Q: What does r²SCAN on r²SCAN+rVV10 geometries give for a surface Hf atom (bonded to 3 O and 4 F, and to O of the adsorbate; 2.1 Å below the adsorbate-free surface's top heavy atom) beside intact adsorbed acetic acid on fluorinated monoclinic HfO2(-111), with 18.3 F per nm² (coverage 0.76 per nm²) (remark: the surface is metastable, as it has a lower form; a bond of the surface opens)?
A: The Bader charge on Hf in the ground state is 2.74 e and the atoms-in-molecules (AIM) charge on Hf with the core vacancy present and its charge counted is 2.92 e.

Task: estimate the r²SCAN on r²SCAN+rVV10 geometries result for a Hf atom (in C3H9HfO3; bonded to 3 O, and to 2 O of the surface) of the adsorbed product of the step O-H* + Hf(OMe)4 → O-Hf(OMe)3* + MeOH on OH-terminated α-cristobalite SiO$_2$(101) bearing 4.9 single Si–OH groups per square nanometer (θ = 0.61 nm⁻²) (remark: the product may have lower forms).
Answer: Bader charge on Hf in the ground state 2.60 e, atoms-in-molecules (AIM) charge on Hf with the core vacancy present and its charge counted 2.74 e and gain in QTAIM electron population of the adsorbate due to the core hole (exaggerates the charge transfer) 0.28